DFT results

We ran r²SCAN on AgCu$_7$ (P4/mmm) and found that its resistivity × MFP, worst axis is 8.03 ×10⁻¹⁶ Ω m².
We ran r²SCAN on ZnPtNi (Amm2) and found that its resistivity × MFP, worst axis is 15.2 ×10⁻¹⁶ Ω m² and its transport spin polarization is 29 %.
When Ga$_3$Au$_4$Sr$_2$Ge (P$\bar{4}$m2) is calculated with r²SCAN, the resistivity × MFP, worst axis is 59.8 ×10⁻¹⁶ Ω m².
When Cu$_2$PtNi$_6$ (C2/m) is calculated with r²SCAN, the resistivity × MFP, worst axis is 10.6 ×10⁻¹⁶ Ω m² and the transport spin polarization is 62 %.
When Co$_7$Fe (Immm) is calculated with r²SCAN, the resistivity × MFP, worst axis is 8.20 ×10⁻¹⁶ Ω m² and the transport spin polarization is 51 %.
When Au$_{15}$Ag$_2$Ca$_2$ (R$\bar{3}$m) is calculated with r²SCAN, the resistivity × MFP, worst axis is 19.9 ×10⁻¹⁶ Ω m².
When Sb2As (C2/m) is calculated with r²SCAN+rVV10, the resistivity × MFP, worst axis is 40.4 ×10⁻¹⁶ Ω m².
We ran r²SCAN+rVV10 on LaCa$_2$SrSe$_4$ (P2/m) and found that its resistivity × MFP, worst axis is 37.4 ×10⁻¹⁶ Ω m².
We ran r²SCAN on NiSc$_3$Si$_2$ (Pnma) and found that its resistivity × MFP, worst axis is 59.1 ×10⁻¹⁶ Ω m².
When Zn$_2$AgSc$_2$ (P4/mbm) is calculated with r²SCAN, the resistivity × MFP, worst axis is 20.5 ×10⁻¹⁶ Ω m².
We ran r²SCAN on PtPb$_2$SrO$_6$ (P2$_1$/c) and found that its resistivity × MFP, worst axis is 123 ×10⁻¹⁶ Ω m².
When Sr2MgPtO6 (R-3) is calculated with r²SCAN, the resistivity × MFP, worst axis is 37.2 ×10⁻¹⁶ Ω m² and the transport spin polarization is -100 %.
When InZnAu$_4$Mg$_2$ (R$\bar{3}$m) is calculated with r²SCAN, the resistivity × MFP, worst axis is 10.8 ×10⁻¹⁶ Ω m².
When Ru$_2$RhSr$_3$O$_9$ (P$\bar{3}$m1) is calculated with r²SCAN, the resistivity × MFP, worst axis is 26.6 ×10⁻¹⁶ Ω m² and the transport spin polarization is 29 %.
When Al$_6$V$_2$Hf$_3$ (Pmmn) is calculated with r²SCAN, the resistivity × MFP, worst axis is 50.6 ×10⁻¹⁶ Ω m².
When Au$_2$Rh$_3$Ba$_8$ (C2/m) is calculated with r²SCAN, the resistivity × MFP, worst axis is 55.6 ×10⁻¹⁶ Ω m² and the transport spin polarization is 5 %.